With r2SCAN+rVV10, we obtain for the etch step (*O)2Si(OH)2 + H2O(g) + H2O(g) → (*O)Si(OH)3 + *OH + H2O(g) (H2O breaking the Si-O back bond, with a second H2O as the proton's relay; once the site has reacted with 1 H2O) on amorphous SiO2 surface bearing 1.4 free OH groups per square nanometer (at the Si atom initially coordinated to four O atoms at 1.61, 1.62, 1.63 and 1.63 Å, breaking the 1.63 Å bond, 1.45 nm² supercell) (remark: not checked against measurements; one patch of a glass that a learned potential made; one site of one small amorphous model; the surface is metastable, as it has a lower form) an E(slab with both reactants co-adsorbed) − E(slab) − ΣE(isolated molecules) of -1.40 eV, a relative energy of the separated products (separated reactants = 0) of -0.21 eV, a net energy change from separated reactants to separated products at the best site located of -0.42 eV and an E(adsorbed products) − E(separated reactants) of -0.71 eV.